Simulation summary

monoclinic TlAsBr₄ (C2/c) was studied in HSE, where its theoretical band-gap energy equals 2.77 eV. Within r²SCAN, CaMgZn2Ga2 (P-3m1) is found to have a bulk modulus B of 59 GPa. Within r2SCAN+U, orthorhombic Cr₂SrO₄ (Pmmn) is found to have an elastic stiffness constant C44 of 48.7 GPa, an elastic stiffness constant C55 of 91.6 GPa and an elastic stiffness constant C66 of 26.2 GPa. LaErS3 (Pnma) was studied in r²SCAN, where its VB1–VB2 splitting equals 0.00 eV.